Compound, System, Method, Result
kyawthuite (BiSbO₄), -, r2SCAN, computed minimum direct band gap with spin-orbit coupling 3.21 eV
MAX-phase Ti₂GaN, "(0001) surface, top layer Ga, then Ti", r2SCAN, E_vac − E_F 4.2 eV